Calculated properties

Cd$_3$SeS$_2$ [Imm2, #44]; DFT-LDA; effective mass of electrons 0.07 m_e
H$_8$AsPF$_2$ [Cm, #8]; DFT-LDA; effective mass of electrons 0.61 m_e
aluminum gallium chloride AlGaCl$_6$ [C2, #5]; DFT-LDA; effective mass of electrons 1.89 m_e
CdCl$_2$ (cadmium chloride) [R$\bar{3}$m, #166], sheet, 2 layers; DFT-LDA; effective mass of electrons 0.39 m_e
BiSbSTe$_2$ [R3m, #160]; PBE+D3(BJ); effective mass of electrons 0.18 m_e
Zn2Cd2Se2STe [Pmm2]; GLLB-SC; effective mass of electrons 0.11 m_e
cesium tin lead iodide Cs$_3$Sn$_2$PbI$_9$ [P$\bar{3}$m1, #164]; r²SCAN; effective mass of electrons 0.13 m_e
Sc$_3$Ga$_5$BAl$_3$N$_{12}$ [P31m, #157]; GGA-PBEsol; effective mass of electrons 0.27 m_e